DFT results

Ti$_2$P$_3$O$_{12}$ (R-3c) | HSE06 | E$_{form}$: -2.50 eV atom⁻¹
defect chalcopyrite zinc thiogallate | HSE06 | minimum vertical separation between the two lowest conduction bands near the CBM (HSE06, up to 5 eV): 0.78 eV
SnIn$_2$ZnP$_4$ (I-42m) | Boltzmann equation in r2SCAN+rVV10 | fraction of the phonon thermal conductivity carried by interband tunneling at 300 K (r2SCAN BTE): 0.18 % | ratio of maximum to minimum directional lattice thermal conductivity at 300 K from the Boltzmann transport equation with the r2SCAN functional: 1.00 | 300 K lattice thermal conductivity (LTC) in the lowest-κ direction from r2SCAN Boltzmann transport calculations: 39.71 W m⁻¹ K⁻¹ | mean ratio of phonon line width to phonon frequency at 300 K (DFT-BTE, r2SCAN): 0.33 % | direction-averaged lattice contribution to the thermal conductivity at 300 K from Boltzmann transport theory at the r2SCAN level: 39.72 W m⁻¹ K⁻¹
TaZn$_2$N$_3$ (Cmc2$_1$), gap: G0W0 | MPB, on r2SCAN with the gap of G0W0@r2SCAN | min. wavelength for anomalous dispersion (negative β$_2$) in a waveguide: 585 nm